Simulation summary

Compound & Symmetry & Theory & Reflectivity at 589 nm [%] & n at 589 nm & k at 589 nm & n at 193 nm & k at 193 nm \\
\hline
Ta$_7$Ag & No. 229 & MN12-L & 62.48 & 2.769 & 3.913 & 1.298 & 2.729 \\